First-principles data

zinc-blende ZnTe(110) grown on hexagonal MoTe2(0001) | r²SCAN+rVV10 | work per unit area to separate the interface into two free surfaces 0.214 J m-2 | shortest interatomic distance across the interface 3.83 Å | interfacial dipole energy -0.0175 eV
orthorhombic AgCuS(110) grown on rhombohedral NaYS2(10-14), fit 3 | r²SCAN+rVV10 | work per unit area to separate the interface into two free surfaces 0.898 J m-2 | shortest interatomic distance across the interface 2.27 Å | interfacial dipole energy 0.969 eV
VS2/α-In2Se3 monolayer (octahedral In down) contact | r²SCAN+rVV10 | work of separation without relaxation 0.269 J m-2 | interlayer distance 3.29 Å | WF of the contact 5.68 eV | vacuum level shift on adding the 2D layer -1.45 eV
orthorhombic KAs(001) grown on tetragonal FeF2(001), fit 2 | r²SCAN+rVV10 | work per unit area to separate the interface into two free surfaces 1.10 J m-2 | shortest interatomic distance across the interface 2.45 Å | interfacial dipole energy -2.55 eV